Ru substituting for Sc at the coincidence interface of Al3Sc(111) with Ru(0001) (one solute atom per 0.87 nm², matched at 3:13 surface cells, rotated by 16.1°, Ru strained by 2.7% and 2.7%) was studied in PBEsol (remark: not checked against measurements; an idealized interface, with no sites tried inside the Ru), where its min E_seg vs. substitutional solute in bulk Al₃Sc (E_seg < 0: segregation favored) equals -1.28 eV.